Calculated properties

[r2SCAN meta-GGA] FeRh3AlGa (#139): calculated VBM–CBM gap = 0.0 eV
[HSE06 hybrid DFT] Mg2SiGeSb4 (#82): calculated VBM–CBM gap = 1.1 eV
[HISS] Ti3MoSi2 (#164), with the lattice vectors of Ti3MoAl2: calculated VBM–CBM gap = 0.0 eV
[HSE06 hybrid DFT] HfZrO4 (C2/m), on the lattice of HfTiO4: calculated VBM–CBM gap = 5.9 eV